1. hexagonal Hf₄AuCuC₂ [P-6m2]: r2SCAN meta-GGA volume 16 Å³ per atom
2. tetragonal TaW₄Cr₄ [I4/mmm]: r2SCAN meta-GGA volume 14 Å³ per atom
3. WMnFeGa [F-43m]: WC volume 12 Å³ per atom
4. tetragonal AuAlS₂ [I-42d]: PET-OMat-S (machine-learned potential) volume 21 Å³ per atom
5. tetragonal Hf₃Te₂ [I4/mmm], +2.4% biaxial strain in the (001) plane: HSE06+D3(BJ) volume 24 Å³ per atom
6. tetragonal BaCo₂Ge₂ [I4/mmm]: DFT (PBEsol) volume 19 Å³ per atom
7. Ti₂InN MAX phase, -1.6% uniaxial strain along [1-100]: r2SCAN meta-GGA volume 14 Å³ per atom
8. orthorhombic LaPd₄Si [Cmmm]: MACE-MPA-0 (machine-learned potential) volume 18 Å³ per atom